- Ga5PAs2Sb2 (Imm2): PBEsol bulk modulus B 63 GPa
- HfTaAl2 intermetallic (Cmmm, orthorhombic): PBEsol bulk modulus B 141 GPa
- Ta3GeAs5 (C2, monoclinic): r2SCAN bulk modulus B 151 GPa
- rubidium zinc hydride (Rb2ZnH4) (I4/mmm, tetragonal): LDA bulk modulus B 25 GPa
- francium sodium gallium chloride (Fr2NaGaCl6) (Fm-3m, cubic): PET-MAD-S 1.6 (machine-learned potential) bulk modulus B 26 GPa
- LiTlC (F-43m): PET-OMat-S (machine-learned potential) bulk modulus B 71 GPa
- cubic perovskite BaNbO3 (Pm-3m, cubic), pressure: 10 GPa: r2SCAN bulk modulus B 229 GPa
- K4BeBi2 (R-3m): PET-OMat-S (machine-learned potential) bulk modulus B 12 GPa
- Nb2Ru intermetallic (P-3m1, trigonal): PBEsol bulk modulus B 236 GPa
- Ba2Au3Ga intermetallic (Pmm2, orthorhombic): PET-MAD-S 1.6 (machine-learned potential) bulk modulus B 50 GPa
- yttrium copper arsenide (YCu2As2) (P-3m1, trigonal): HSE06 bulk modulus B 91 GPa
- SiAsS (P-1, triclinic): LDA (remark: doubtful: it relaxed to a cell whose proportions differ from the given one's by over 8%) bulk modulus B 28 GPa
- Ag3Al5 (P2/m): PET-MAD-S 1.6 (machine-learned potential) bulk modulus B 96 GPa
- cesium copper gold oxide (Cs2CuAuO4) (Amm2, orthorhombic): MACE-MPA-0+D3(BJ) (machine-learned potential) (remark: doubtful: it relaxed to a cell whose proportions differ from the given one's by over 8%) bulk modulus B 34 GPa
- Ac4N2S3 (C2/m, monoclinic): PBEsol bulk modulus B 56 GPa
- Nb8AsP7 (Cmm2): MACE-MPA-0 (machine-learned potential) bulk modulus B 203 GPa